DFT results

an adlayer of CH3 on Pt(111) (1.29 nm² cell) was studied in RPBE//rev-vdW-DF2 (remark: at best metastable in rev-vdW-DF2; a forced packing, past saturation), where its mean adsorption energy (per adsorbate, negative for favorable adsorption) at a surface density of 11.7 nm⁻² equals -0.69 eV.
Within optB88-vdW//rev-vdW-DF2, C2H4* on Al/Rh-terminated RhAl(110) (1.01 nm² cell) (remark: not checked against measurements) is found to have a mean adsorption energy (per adsorbate, negative for favorable adsorption) at a surface density of 1.0 nm⁻² of -1.03 eV, a mean adsorption energy (per adsorbate, negative for favorable adsorption) at a surface density of 2.0 nm⁻² of -1.05 eV, a mean adsorption energy (per adsorbate, negative for favorable adsorption) at a surface density of 3.0 nm⁻² of -0.98 eV, a mean adsorption energy (per adsorbate, negative for favorable adsorption) at a surface density of 4.0 nm⁻² of -0.93 eV, a mean adsorption energy (per adsorbate, negative for favorable adsorption) at a surface density of 4.9 nm⁻² of -0.81 eV and a mean adsorption energy (per adsorbate, negative for favorable adsorption) at a surface density of 5.9 nm⁻² of -0.77 eV.
Within RPBE//rev-vdW-DF2, NO* on Hf/N-terminated HfN(100) (1.03 nm² cell) (remark: not checked against measurements; the surface itself rearranges; at best metastable in rev-vdW-DF2; a structure isn't fully relaxed; may be far too high, as forms that rebuild the surface were set aside) is found to have a mean adsorption energy (per adsorbate, negative for favorable adsorption) at a surface density of 7.8 nm⁻² of -1.80 eV.
PF3 on Ru(0001) (1.02 nm² cell) was studied in optB88-vdW//rev-vdW-DF2, where its mean adsorption energy (per adsorbate, negative for favorable adsorption) at a surface density of 6.9 nm⁻² equals -1.14 eV.
AlF on Mo(110) (1.12 nm² cell) was studied in rev-vdW-DF2 (remark: not checked against measurements; lies above a mixture of thinner and denser layers in rev-vdW-DF2), where its mean adsorption energy (per adsorbate, negative for favorable adsorption) at a surface density of 3.6 nm⁻² equals -2.88 eV, its mean adsorption energy (per adsorbate, negative for favorable adsorption) at a surface density of 5.3 nm⁻² equals -2.87 eV, its mean adsorption energy (per adsorbate, negative for favorable adsorption) at a surface density of 8.9 nm⁻² equals -2.94 eV, its mean adsorption energy (per adsorbate, negative for favorable adsorption) at a surface density of 11.6 nm⁻² equals -2.85 eV and its mean adsorption energy (per adsorbate, negative for favorable adsorption) at a surface density of 12.5 nm⁻² equals -2.81 eV.
an adsorbate layer of NO on Al3Ti(110) with Al termination (1.4 nm² cell) was studied in RPBE//rev-vdW-DF2 (remark: not checked against measurements), where its mean adsorption energy (per adsorbate, negative for favorable adsorption) at a surface density of 0.7 nm⁻² equals -2.03 eV.
Within r2SCAN+rVV10//rev-vdW-DF2, an adsorbate layer of PF3 on Mo5Si3(110) with Si termination (1.01 nm² cell) (remark: not checked against measurements; at best metastable in rev-vdW-DF2) is found to have a mean adsorption energy (per adsorbate, negative for favorable adsorption) at a surface density of 5.0 nm⁻² of -1.07 eV.
Within optB88-vdW//rev-vdW-DF2, AlCl* on Al/Ir-terminated IrAl(110) (1.02 nm² cell) (remark: not checked against measurements; the surface itself rearranges; a forced packing, past saturation) is found to have a mean adsorption energy (per adsorbate, negative for favorable adsorption) at a surface density of 10.8 nm⁻² of -2.29 eV.
AlF on Ir(111) (1.03 nm² cell) was studied in r2SCAN+rVV10//rev-vdW-DF2 (remark: not checked against measurements), where its mean adsorption energy (per adsorbate, negative for favorable adsorption) at a surface density of 1.0 nm⁻² equals -4.01 eV, its mean adsorption energy (per adsorbate, negative for favorable adsorption) at a surface density of 3.9 nm⁻² equals -4.39 eV, its mean adsorption energy (per adsorbate, negative for favorable adsorption) at a surface density of 7.8 nm⁻² equals -4.35 eV, its mean adsorption energy (per adsorbate, negative for favorable adsorption) at a surface density of 11.6 nm⁻² equals -4.16 eV, its mean adsorption energy (per adsorbate, negative for favorable adsorption) at a surface density of 12.6 nm⁻² equals -4.04 eV and its mean adsorption energy (per adsorbate, negative for favorable adsorption) at a surface density of 13.6 nm⁻² equals -3.95 eV.
CH3 adlayer/β-Mo2N(001) (Mo/N-terminated) (1.08 nm² cell) was studied in optB88-vdW//rev-vdW-DF2 (remark: not checked against measurements; the surface itself rearranges; at best metastable in rev-vdW-DF2; lies above a mixture of thinner and denser layers in rev-vdW-DF2), where its mean adsorption energy (per adsorbate, negative for favorable adsorption) at a surface density of 12.0 nm⁻² equals -1.28 eV.
PF3 adsorbed on Ni-terminated δ-Ni2Si(100) (axes b < a < c) (1.05 nm² cell) was studied in optB88-vdW//rev-vdW-DF2 (remark: not checked against measurements; at best metastable in rev-vdW-DF2; a forced packing, past saturation), where its mean adsorption energy (per adsorbate, negative for favorable adsorption) at a surface density of 6.7 nm⁻² equals -0.94 eV and its mean adsorption energy (per adsorbate, negative for favorable adsorption) at a surface density of 7.6 nm⁻² equals -0.57 eV.
Within RPBE//rev-vdW-DF2, the NO(ads) layer on NiSi(010) (Ni/Si-term., b < a < c) (1.16 nm² cell) (remark: not checked against measurements; the surface itself rearranges; at best metastable in rev-vdW-DF2; a forced packing, past saturation) is found to have a mean adsorption energy (per adsorbate, negative for favorable adsorption) at a surface density of 14.7 nm⁻² of -0.60 eV.